DFT results

## orthorhombic MnW3B8 (space group Fmmm)
r2SCAN+rVV10 results
remark: not the ground state; doubtful: the cell and its end members may not have kept one structure
energy of mixing from MnB2 and WB2 in the P6/mmm structure: -39.72 meV/atom

## MnWB4 (space group Immm)
HSE results
remark: doubtful: the cell and its end members may not have kept one structure
energy of mixing from MnB2 and WB2 in the P6/mmm structure: -97.44 meV/atom